Formula	System	Functional	Remark	Result
NiAl (CsCl prototype), Σ5 (210)[001] symmetric tilt GB, Co on Ni site	solute on the Ni site 0.3 Å away from the interface plane, boundary area of 0.73 nm² per solute atom	DFT-r2SCAN	not checked against measurements	impurity segregation energy with respect to a substitutional lattice site in bulk NiAl (negative if bound) 0.22 eV
substitutional P_Al at the coincidence boundary between NiAl (110) and two graphene sheets	1.04 nm² per solute atom, 9:20 coincidence of surface unit cells, 30° in-plane rotation, strain in graphene of 0.8% and -1.2%	RPBE+D4	not checked against measurements; an idealized interface, with no sites tried inside the graphene	solute segregation energy to the energetically preferred site from a substitutional site in bulk NiAl (negative if bound) -0.94 eV
Ti substituted at Ni sites of the NiAl(110)/wurtzite AlN(000-1) coincidence interface, N-terminated on the AlN side	one impurity atom per 0.93 nm², near-coincidence match of 8:11 surface cells, in-plane rotation 12.4°, misfit accommodated by straining AlN 3.7% and -2.7%	DFT-PBEsol	not checked against measurements; an idealized interface, with no sites tried inside the AlN	solute segregation energy to the energetically preferred site from a substitutional site in bulk NiAl (negative if bound) -2.00 eV
Ru substituting for Ni at the coincidence interface of NiAl(110) with O-terminated α-quartz SiO2(0001)	substituting for Ni 3.1 Å from the interface plane, one solute atom per 1.74 nm², matched at 15:8 surface cells, rotated by 30°, SiO2 strained by 2.9% and 0.8%	DFT-r2SCAN	not checked against measurements; an idealized interface, with no sites tried inside the SiO2; the partner has distorted	impurity segregation energy with respect to a substitutional lattice site in bulk NiAl (negative if bound) -0.20 eV